r2SCAN meta-GGA predicts that LiY4AgO8 in Cmmm has a nearest neighbours (Li–O) of 1.93 Å, a nearest neighbours (Ag–O) of 1.97 Å and a nearest neighbours (Y–O) of 2.25 Å. r2SCAN meta-GGA gives Gd6NiSi2S14 in P3 a nearest neighbours (Si–S) of 2.09 Å, a nearest neighbours (Ni–S) of 2.50 Å and a nearest neighbours (Gd–S) of 2.73 Å. r2SCAN meta-GGA gives SrPt5Au7 in Imm2 a nearest neighbours (Pt–Pt) of 2.69 Å, a nearest neighbours (Pt–Au) of 2.72 Å and a nearest neighbours (Sr–Au) of 3.11 Å. r2SCAN meta-GGA gives Pt3Sn2Sb in Cmcm a nearest neighbours (Pt–Sb) of 2.73 Å, a nearest neighbours (Pt–Pt) of 2.74 Å and a nearest neighbours (Pt–Sn) of 2.75 Å. r2SCAN meta-GGA gives K3TaF8 (potassium octafluorotantalate) in P6_3mc a nearest neighbours (Ta–F) of 1.95 Å and a nearest neighbours (K–F) of 2.63 Å. r2SCAN meta-GGA gives NaIrAsO6 in P-31c a nearest neighbours (As–O) of 1.84 Å, a nearest neighbours (Ir–O) of 1.93 Å and a nearest neighbours (Na–O) of 2.40 Å. r2SCAN meta-GGA gives Y2PdAl in Fm-3m a nearest neighbours (Y–Al) of 3.10 Å and a nearest neighbours (Y–Pd) of 3.10 Å. r2SCAN+rVV10 gives Rb6MnP4 in P6_3mc a nearest neighbours (Mn–P) of 2.22 Å and a nearest neighbours (Rb–P) of 3.35 Å. r2SCAN meta-GGA gives Y5Au2Sn in I4/mcm a nearest neighbours (Y–Au) of 3.01 Å and a nearest neighbours (Y–Sn) of 3.32 Å. r2SCAN meta-GGA gives Y3MgAg3In2 in Amm2 a nearest neighbours (Mg–Ag) of 2.76 Å, a nearest neighbours (Ag–In) of 2.84 Å and a nearest neighbours (Y–Ag) of 3.08 Å. r2SCAN meta-GGA predicts that GdMgZn2 in Fm-3m has a nearest neighbours (Gd–Zn) of 2.96 Å and a nearest neighbours (Mg–Zn) of 2.96 Å. r2SCAN meta-GGA gives Zn2AlAsO6 in C2/c a nearest neighbours (As–O) of 1.77 Å, a nearest neighbours (Al–O) of 1.86 Å and a nearest neighbours (Zn–O) of 1.92 Å. r2SCAN meta-GGA gives MnTiNbSe4 in P1 a nearest neighbours (Ti–Se) of 2.52 Å, a nearest neighbours (Nb–Se) of 2.54 Å and a nearest neighbours (Mn–Se) of 2.60 Å. r2SCAN meta-GGA gives ZrZn2Sn in P4/mmm a nearest neighbours (Zn–Zn) of 2.95 Å and a nearest neighbours (Zr–Sn) of 2.95 Å. r2SCAN meta-GGA gives La4RhPtAu2 in P2/m a nearest neighbours (La–Rh) of 2.92 Å, a nearest neighbours (La–Pt) of 2.97 Å and a nearest neighbours (La–Au) of 3.12 Å. r2SCAN+rVV10 gives LiNpSn2Br8 in P2/m a nearest neighbours (Li–Br) of 2.72 Å, a nearest neighbours (Sn–Br) of 2.85 Å and a nearest neighbours (Np–Br) of 2.88 Å.